{"formula": "pristine Mo(110)", "case": "ordered monolayer of the carboxylic acid C19H38O2 (R-COOH → RCOO* + ½ H2, R = octadecyl), 3.58 molecules per nm², 1 per cell", "xc": "optB88-vdW on rev-vdW-DF2 geometries", "remark": "not checked against measurements; a carboxylate has bent over, and binds through its carbon too", "monolayer formation energy per molecule from the uncoated substrate and the vapor (negative values favorable) [eV]": -4.57}